DFT results

PET-OMat-S (machine-learned potential) predicts that Ni₂CuMg₃ (P3̄m1, trigonal) has a lowest optical-branch frequency at the BZ center (negative for an imaginary mode) of 107.3 cm-1.

PBEsol+D3(BJ) predicts that Mg5ZnTe6 (P-31m) (+2% uniaxial strain along [0001]) has a lowest optical-branch frequency at the BZ center (negative for an imaginary mode) of 53.44 cm-1.

GGA-PBEsol predicts that MgLa₂YN (P4/mmm, tetragonal) has a lowest optical-branch frequency at the BZ center (negative for an imaginary mode) of 77.42 cm-1.

SevenNet-l3i5 (machine-learned potential) predicts that Fe₂RuCd₃ (P4/mmm, tetragonal) (remark: doubtful: it relaxed to a cell whose proportions differ from the given one's by over 8%) has a lowest optical-branch frequency at the BZ center (negative for an imaginary mode) of -51.84 cm-1.

HSE predicts that Cu₄Sn (I4/m, tetragonal) ((001) plane strained biaxially by -0.8%) has a lowest optical-branch frequency at the BZ center (negative for an imaginary mode) of 96.69 cm-1.

GGA-PBEsol gives Li2Mg2TlGaO6 (C2) (+1.5% biaxial strain in the (001) plane) a lowest optical-branch frequency at the BZ center (negative for an imaginary mode) of 123.0 cm-1, a mean clamped-ion dielectric constant of 4.515 and a n∞ (orientational average) of 2.125.

MACE-MPA-0+D3(BJ) (machine-learned potential) predicts that Ca₂Al₂Se₅ (P3̄m1, trigonal) ((0001) plane strained biaxially by +0.5%) has a lowest optical-branch frequency at the BZ center (negative for an imaginary mode) of 33.22 cm-1.

GGA-PBEsol predicts that In4Al3P6As (Cm) has a lowest optical-branch frequency at the BZ center (negative for an imaginary mode) of 55.91 cm-1, a mean clamped-ion dielectric constant of 10.02 and a n∞ (orientational average) of 3.165.

HSE gives AgCuAl (P6̄m2, hexagonal) a lowest optical-branch frequency at the BZ center (negative for an imaginary mode) of -53.84 cm-1.

HSE gives Mo₂SiC (Imm2, orthorhombic) a lowest optical-branch frequency at the BZ center (negative for an imaginary mode) of 164.2 cm-1.

GGA-PBEsol gives Ca₃SeO₆ (R3̄, rhombohedral) a lowest optical-branch frequency at the BZ center (negative for an imaginary mode) of 131.3 cm-1, a mean clamped-ion dielectric constant of 3.901, an average κL at 300 K of 2.471 W m-1 K-1, a basal-plane (⊥ c) lattice thermal conductivity at T = 300 K of 2.558 W m-1 K-1, a c-axis component of the lattice thermal conductivity tensor at 300 K of 2.296 W m-1 K-1 and an isotropic average of the lattice thermal conductivity tensor at 300 K in the absence of isotopic disorder of 2.478 W m-1 K-1.

GGA-PBEsol predicts that BaSrMg (F4̄3m, cubic) has a lowest optical-branch frequency at the BZ center (negative for an imaginary mode) of 84.53 cm-1 and an electron mean free path (EMFP) at 300 K of 2.956 nm.